DFT results

Q: What does r²SCAN give for Hf3CAs [Cmcm, #63]?
A: The heat of formation is -1.04 eV/atom.

Task: estimate the r²SCAN result for β-cadmium orthotellurate (11-20).
Answer: r2SCAN-calculated energy of nondissociative adsorption of H2 -0.13 eV

Task: estimate the r2SCAN+U with independent particles and HSE06's gap, at 589 nm result for pyrophanite (MnTiO3) [R-3] (gap: HSE06, wavelength: 589, thickness: 500).
Answer: index of refraction at λ = 589 nm (if hν is below the direct bandgap) 2.35 and Δn at 589 nm (for hν < direct E_g) 0.125

Task: estimate the r2SCAN, against HSE06's band edges result for the point defect Rh_Ge in zincblende Ge0.5Si0.5.
Answer: position of the defect's donor level below E_CBM 0.83 eV, acceptor energy level E_A measured from the top of the valence band 0.55 eV and depth of the defect's deepest level from the nearer band edge 0.55 eV

Task: estimate the r²SCAN result for Hf5NiSn3 (21-30) [P63/mcm, #193] (spin polarisation off).
Answer: E_vac − E_F 4.26 eV

Task: estimate the r2SCAN+rVV10 result for Cd3MnTe4 [Pmm2, #25].
Answer: heat of formation -0.52 eV/atom

Task: estimate the r2SCAN+rVV10 result for ZrTi2 (21-30) [P6/mmm, #191].
Answer: specific surface energy 2.35 J/m^2

Task: estimate the r²SCAN result for the (011) surface of Ta2NbRu3 [Pmma].
Answer: E_vac − E_F 4.01 eV